Formula  Symmetry  Theory  Result
Rb$_{3}$Ca$_{2}$BiO$_{6}$  C2/m, monoclinic  DFT (r2SCAN)  electron density of states mass 0.57 m_e; effective density of conduction states at 300 K 1.1e+19 per cm³; distance to the next conduction band 3.18 eV; hole mass 3.5 m_e; hole density of states mass 5.7 m_e; effective density of valence states at 300 K 3.4e+20 per cm³
Fe$_{2}$I$_{5}$Br  P1, triclinic  r2SCAN+U+rVV10  electron density of states mass 7.7 m_e; effective density of conduction states at 300 K 5.4e+20 per cm³; distance to the next conduction band of its spin 0.12 eV; hole mass 2.1 m_e; hole density of states mass 3.1 m_e; effective density of valence states at 300 K 1.4e+20 per cm³
Be2(BO3)(OH)  Pbca  DFT (r2SCAN)  electron density of states mass 0.56 m_e; effective density of conduction states at 300 K 1e+19 per cm³; distance to the next conduction band 0.85 eV; hole mass 3.3 m_e; hole density of states mass 3.4 m_e; effective density of valence states at 300 K 1.6e+20 per cm³
CsLaCdTe$_{3}$  Cmcm, orthorhombic  r2SCAN+rVV10  electron density of states mass 1.0 m_e; effective density of conduction states at 300 K 2.5e+19 per cm³; distance to the next conduction band 0.15 eV; hole mass 0.72 m_e; hole density of states mass 1.1 m_e; effective density of valence states at 300 K 2.8e+19 per cm³
schuetteite (mercuric subsulfate)  P3$_{1}$, trigonal  DFT (r2SCAN)  electron density of states mass 0.39 m_e; effective density of conduction states at 300 K 6e+18 per cm³; distance to the next conduction band 1.40 eV; hole mass 2.9 m_e; hole density of states mass 5.7 m_e; effective density of valence states at 300 K 3.4e+20 per cm³
Sr$_{3}$Th$_{3}$UN$_{8}$  R$\bar{3}$m, rhombohedral  DFT (r2SCAN)  electron density of states mass 3.9 m_e; effective density of conduction states at 300 K 2e+20 per cm³; distance to the next conduction band 0.47 eV; hole mass 1.5 m_e; hole density of states mass 2.9 m_e; effective density of valence states at 300 K 1.3e+20 per cm³
K4SnBr6  R-3c  r2SCAN+rVV10  electron density of states mass 4.2 m_e; effective density of conduction states at 300 K 2.2e+20 per cm³; distance to the next conduction band 0.00 eV; hole mass 2.7 m_e; hole density of states mass 3.8 m_e; effective density of valence states at 300 K 1.9e+20 per cm³
C$_{5}$H$_{11}$Cl$_{2}$O$_{3}$V  P$\bar{1}$, triclinic  r2SCAN+rVV10  electron density of states mass 22 m_e; effective density of conduction states at 300 K 2.5e+21 per cm³; distance to the next conduction band 0.11 eV; hole mass 17 m_e; hole density of states mass 12 m_e; effective density of valence states at 300 K 1e+21 per cm³
Tl$_{2}$CdNpCl$_{8}$  P2/m, monoclinic  r2SCAN+rVV10  electron density of states mass 6.9 m_e; effective density of conduction states at 300 K 4.5e+20 per cm³; distance to the next conduction band of its spin 0.00 eV; distance to the conduction bottom of the other spin 0.57 eV; hole mass 2.2 m_e; hole density of states mass 1.5 m_e
AgHP$_{2}$O$_{6}$  C2/c, monoclinic  r2SCAN+rVV10  electron density of states mass 0.91 m_e; effective density of conduction states at 300 K 2.2e+19 per cm³; distance to the next conduction band 3.11 eV; hole mass 4.1 m_e; hole density of states mass 4.1 m_e; effective density of valence states at 300 K 2.1e+20 per cm³
Li$_{14}$MgSi$_{4}$  I$\bar{4}$2d, tetragonal  DFT (r2SCAN)  electron density of states mass 0.92 m_e; effective density of conduction states at 300 K 2.2e+19 per cm³; distance to the next conduction band 0.00 eV; hole mass 1.0 m_e; hole density of states mass 1.6 m_e; effective density of valence states at 300 K 5.2e+19 per cm³
K$_{3}$LuV$_{2}$O$_{8}$  P2$_{1}$/m, monoclinic  DFT (r2SCAN)  electron density of states mass 5.6 m_e; effective density of conduction states at 300 K 3.4e+20 per cm³; distance to the next conduction band 0.02 eV; hole mass 15 m_e; hole density of states mass 14 m_e; effective density of valence states at 300 K 1.3e+21 per cm³
CaCr$_{2}$O$_{6}$  C2/m, monoclinic  r2SCAN+U  electron density of states mass 11 m_e; effective density of conduction states at 300 K 9.7e+20 per cm³; distance to the next conduction band of its spin 0.00 eV; hole mass 3.2 m_e; hole density of states mass 8.7 m_e; effective density of valence states at 300 K 6.4e+20 per cm³
Mn2(AsO4)(OH)  Pnnm  r2SCAN+U  electron density of states mass 0.45 m_e; effective density of conduction states at 300 K 7.6e+18 per cm³; distance to the next conduction band of its spin 1.36 eV; hole mass 6.8 m_e; hole density of states mass 8.2 m_e; effective density of valence states at 300 K 5.8e+20 per cm³
Tl$_{2}$HfBr$_{4}$F$_{2}$  C2/m, monoclinic  r2SCAN+rVV10  electron density of states mass 1.4 m_e; effective density of conduction states at 300 K 4.1e+19 per cm³; distance to the next conduction band 1.06 eV; hole mass 1.5 m_e; hole density of states mass 1.9 m_e; effective density of valence states at 300 K 6.5e+19 per cm³
C2H6AlF4N5  Fdd2  r2SCAN+rVV10  electron density of states mass 13 m_e; effective density of conduction states at 300 K 1.1e+21 per cm³; distance to the next conduction band 0.00 eV; hole mass 12 m_e; hole density of states mass 8.6 m_e; effective density of valence states at 300 K 6.3e+20 per cm³
RbInSnCl6  P312  r2SCAN+rVV10  electron density of states mass 1.1 m_e; effective density of conduction states at 300 K 2.8e+19 per cm³; distance to the next conduction band 0.85 eV; hole mass 9.7 m_e; hole density of states mass 9.9 m_e; effective density of valence states at 300 K 7.8e+20 per cm³
Ac$_{2}$H$_{2}$TeSe  P$\bar{3}$m1, trigonal  DFT (r2SCAN)  electron density of states mass 0.34 m_e; effective density of conduction states at 300 K 5e+18 per cm³; distance to the next conduction band 0.54 eV; hole mass 2.5 m_e; hole density of states mass 5.0 m_e; effective density of valence states at 300 K 2.8e+20 per cm³
MgMn$_{3}$TiO$_{8}$  Cm, monoclinic  r2SCAN+U  electron density of states mass 3.5 m_e; effective density of conduction states at 300 K 1.7e+20 per cm³; distance to the next conduction band of its spin 0.15 eV; hole mass 7.0 m_e; hole density of states mass 11 m_e; effective density of valence states at 300 K 9.1e+20 per cm³
NiWO(PO$_{4}$)$_{2}$  Pnma, orthorhombic  r2SCAN+U  electron density of states mass 7.1 m_e; effective density of conduction states at 300 K 4.7e+20 per cm³; distance to the next conduction band of its spin 0.00 eV; distance to the conduction bottom of the other spin 0.04 eV; hole mass 5.0 m_e; hole density of states mass 4.1 m_e
MnPaNpO6  C2/c  r2SCAN+U  electron density of states mass 7.0 m_e; effective density of conduction states at 300 K 4.7e+20 per cm³; distance to the next conduction band of its spin 0.00 eV; distance to the conduction bottom of the other spin 0.62 eV; hole mass 19 m_e; hole density of states mass 8.8 m_e
K$_{3}$Na$_{3}$CdBr$_{8}$  R$\bar{3}$m, rhombohedral  r2SCAN+rVV10  electron density of states mass 0.47 m_e; effective density of conduction states at 300 K 8e+18 per cm³; distance to the next conduction band 1.69 eV; hole mass 4.1 m_e; hole density of states mass 9.4 m_e; effective density of valence states at 300 K 7.2e+20 per cm³
Li$_{4}$MnSiO$_{6}$  C2, monoclinic  r2SCAN+U  electron density of states mass 24 m_e; effective density of conduction states at 300 K 2.9e+21 per cm³; distance to the next conduction band of its spin 0.06 eV; hole mass 6.4 m_e; hole density of states mass 8.1 m_e; effective density of valence states at 300 K 5.8e+20 per cm³
Cs$_{6}$InAs$_{3}$  P2$_{1}$/m, monoclinic  r2SCAN+rVV10  electron density of states mass 0.31 m_e; effective density of conduction states at 300 K 4.3e+18 per cm³; distance to the next conduction band 0.47 eV; hole mass 3.6 m_e; hole density of states mass 4.3 m_e; effective density of valence states at 300 K 2.2e+20 per cm³
TlFeSbF$_{6}$  P1, triclinic  r2SCAN+U  electron density of states mass 0.97 m_e; effective density of conduction states at 300 K 2.4e+19 per cm³; distance to the next conduction band of its spin 0.39 eV; distance to the conduction bottom of the other spin 0.05 eV; hole density of states mass 27 m_e; effective density of valence states at 300 K 3.5e+21 per cm³
CdNpMoO6  P42nm  DFT (r2SCAN)  electron density of states mass 5.9 m_e; effective density of conduction states at 300 K 3.6e+20 per cm³; distance to the next conduction band of its spin 0.04 eV; hole mass 23 m_e; hole density of states mass 23 m_e; effective density of valence states at 300 K 2.7e+21 per cm³
Na$_{2}$TlGaSe$_{4}$  I$\bar{4}$2m, tetragonal  r2SCAN+rVV10  electron density of states mass 1.5 m_e; effective density of conduction states at 300 K 4.5e+19 per cm³; distance to the next conduction band 1.83 eV; hole mass 0.79 m_e; hole density of states mass 2.3 m_e; effective density of valence states at 300 K 8.8e+19 per cm³
Na₂TlFeO₄  P2/m, no. 10  r2SCAN+U  electron density of states mass 0.38 m_e; effective density of conduction states at 300 K 5.9e+18 per cm³; distance to the next conduction band of its spin 0.49 eV; hole mass 2.1 m_e; hole density of states mass 6.0 m_e; effective density of valence states at 300 K 3.7e+20 per cm³
CoSe  P-3m1  r2SCAN+rVV10  electron density of states mass 2.8 m_e; effective density of conduction states at 300 K 1.2e+20 per cm³; distance to the next conduction band of its spin 0.05 eV; hole mass 4.7 m_e; hole density of states mass 8.8 m_e; effective density of valence states at 300 K 6.5e+20 per cm³
BaLaZnRuO$_{6}$  I$\bar{4}$, tetragonal  DFT (r2SCAN)  electron density of states mass 4.3 m_e; effective density of conduction states at 300 K 2.2e+20 per cm³; distance to the next conduction band of its spin 0.08 eV; hole mass 4.5 m_e; hole density of states mass 4.3 m_e; effective density of valence states at 300 K 2.3e+20 per cm³
NaTlZnCl$_{4}$  P2$_{1}$/m, monoclinic  r2SCAN+rVV10  electron density of states mass 2.2 m_e; effective density of conduction states at 300 K 8.2e+19 per cm³; distance to the next conduction band 0.00 eV; hole mass 1.2 m_e; hole density of states mass 2.1 m_e; effective density of valence states at 300 K 7.7e+19 per cm³
Cu$_{2}$TcBr$_{6}$  R$\bar{3}$, rhombohedral  r2SCAN+rVV10  electron density of states mass 3.1 m_e; effective density of conduction states at 300 K 1.4e+20 per cm³; distance to the next conduction band of its spin 0.06 eV; hole mass 2.8 m_e; hole density of states mass 6.4 m_e; effective density of valence states at 300 K 4.1e+20 per cm³